## RhTi₂ (001) surface [I4/mmm, tetragonal], film thickness 14.5 Å
r2SCAN results
work function: 4.19 eV

## RuSnPb7 [P-6]
MACE-MPA-0 (machine-learned potential) results
volume: 28.6 Å³/atom

## BaCsFTe [P4/nmm, tetragonal]
vdW-DF3-opt2 results
computed band gap: 1.23 eV

## CoHf₆Se₂ [P31m, trigonal]
r2SCAN results
lattice constant a: 7.436 Å
lattice constant c: 3.495 Å

## Al₂SnTe [I-42d, tetragonal], neutral Al antisite on the Te site, 32-atom supercell, referenced to the pure elements
PET-OMat-S+D3(BJ) (machine-learned potential) results
formation energy: 2.73 eV

## W₂B (ditungsten boride) [I4/mcm, tetragonal], F replacing B, 1 out of 8
r²SCAN+SOC results
substitution energy: 3.64 eV

## N₄Nb₂TaTi (110) surface [P4mm, tetragonal], film thickness 10.8 Å
HSE06 results
computed band gap: 0.00 eV

## Ca₂Cu₂Y [P4/mbm, tetragonal], Co replacing Cu, 1 out of 12
PET-OMat-S (machine-learned potential) results
substitution energy: 0.66 eV

## Al₂Ir₃Mn [P-3m1, trigonal]
MACE-MPA-0 (machine-learned potential) results
elastic constant C44: 86.30 GPa
Poisson's ratio (Hill average): 0.330
longitudinal speed of sound in a polycrystal: 5.298 km/s
transverse speed of sound in a polycrystal: 2.666 km/s
elastic Debye temperature: 370.8 K

## F₃InTl [I4/mmm, tetragonal]
PBEsol results
volume: 18.5 Å³/atom

## CaAl₂O₄ (monocalcium aluminate) [P2₁/m, monoclinic], Cd replacing Ca, 1 out of 4
HSE06 results
substitution energy: 4.41 eV

## M'-type yttrium tantalate, Na replacing Y, 1 out of 4
PBEsol results
net spin moment of the cell: 1.995 μB
largest spin moment on one atom: 0.421 μB